DFT results

Calculations on chalcopyrite zinc silicon phosphide in I-42d, #122 with LDA yield an E_f of -0.34 eV atom⁻¹. Measurements on ZnSiP2 (I-42d) find a formation enthalpy of -123.9 kJ/mol. Calculations on FrNbF6 in R-3, #148 with TM (remark: doubtful: it includes the strain energy of another functional's geometry) yield an E_f of -3.19 eV atom⁻¹. With RPA@r2SCAN, we obtain for CaFe3O4 in Pm-3m an E_f of -1.76 eV atom⁻¹. Calculations on CaRuPb2O6 in P2_1/c, #14 with r2SCAN yield an E_f of -1.64 eV atom⁻¹.